Calculated properties

Task: estimate the r2SCAN+D3(BJ) result for a neutral vacant bromine site (site 2 of 3) in ZrBr2Cl (Amm2, orthorhombic) (32-atom cell).
Answer: calculated highest occupied to lowest unoccupied eigenvalue gap 0.000 eV

Q: What does GGA-PBEsol give for a zinc substitutional (site 1 of 3) in open-framework Si (Si24) (1 in 60) (remark: doubtful: the moment doesn't fit the electron count, so bands are partly filled on this k-mesh)?
A: The calculated highest occupied to lowest unoccupied eigenvalue gap is 0.000 eV.

Task: estimate the DD-RSH-CAM result for a neutral F vacancy (site 1 of 3) in ScMnF5 (C2/c) (28-atom cell).
Answer: calculated highest occupied to lowest unoccupied eigenvalue gap 4.151 eV, total spin moment per cell 19 μB and maximum local spin moment 4.480 μB

Q: What does GGA-PBEsol give for a bismuth substitutional on arsenic in Th3P4-type Th3As4 (12.5% Bi)?
A: The calculated highest occupied to lowest unoccupied eigenvalue gap is 0.000 eV.